Simulation summary

| compound | symmetry | case | theory | γ_surf [J m⁻²] |
|---|---|---|---|---|
| monoclinic RbV3O8(010) surface | P21/m | terminated by O (out of VO) over V (out of VO), O, O, RbVO2, O, O and VO | DFT-r2SCAN | 0.4 |
| Sr(H2PO2)2 | C2/c | (001) surface, ending in HO over O | r²SCAN+rVV10 | 0.4 |
| rhombohedral SiAsSe3(0001) surface | R-3 | terminated by 3 Se over Si | r²SCAN+rVV10 | 0.1 |
| tetragonal W2Rh3Zn(100) surface | P4/mmm | terminated by a half-occupied layer of Rh over W2Zn | DFT-r2SCAN | 2.8 |
| rhombohedral Ag2NiCr3Se8(10-11) surface | R-3m | terminated by a half-occupied layer of Cr over Ag | DFT-r2SCAN | 0.7 |
| hexagonal BaAlGe(0001) surface | P-6m2 | terminated by a half-occupied layer of Ba over AlGe | DFT-r2SCAN | 0.9 |
| Sr5Ge3 | I4/mcm | (001) surface, ending in half a plane of Ge over 2 Sr | DFT-r2SCAN | 0.7 |
| trigonal EuAl2Ge2(0001) surface | P-3m1 | terminated by a half-occupied layer of Eu over Ge | DFT-r2SCAN | 1.1 |
| Sr2Fe3O3Se2 | Pbam | (110) surface, ending in half a plane of Fe over Se | DFT-r2SCAN | 0.9 |
| rhombohedral FeTi2(PO4)3(10-14) surface | R-3c | terminated by O over TiO | DFT-r2SCAN | 0.6 |
| YPdAl | Pnma | (101) surface, ending in YPd over Y | DFT-r2SCAN | 1.2 |
| tetragonal ZrCuSiAs(102) surface | P4/nmm | terminated by CuSi over Zr | DFT-r2SCAN | 1.4 |